{"formula": "Ru2Ge3", "sg": "I4/mmm", "xc": "MACE-MPA-0 (machine-learned potential)", "C11 [GPa]": 132.9, "C12 [GPa]": 138.6, "C13 [GPa]": 89.23, "C33 [GPa]": 279.8, "C44 [GPa]": 13.84}